Simulation summary

NaY2FeO6 (R-3) was studied in r2SCAN, where its a equals 5.601 Å, its c equals 12.85 Å, its volumetric mass density equals 5.034 g/cm^3, its mean nearest-neighbour (NN) spacing equals 1.962 Å, its shortest O–neighbor distance in the first coordination shell equals 1.848 Å and its maximum first-shell bond length around oxygen equals 1.848 Å.